First-principles data

Task: estimate the PBEsol on r2SCAN geometries result for substitutional hafnium on an copper site in a-Cu₅₀Ta₅₀ (site-averaged) (remark: not checked against measurements; a learned potential made the glass; only 1 site gave a value; sites were chosen for an easy hop of the host's atom).
Answer: impurity–vacancy binding energy with a neighboring V_Cu (positive values mean attraction) -0.01 eV and migration barrier into a neighboring Cu vacancy 0.61 eV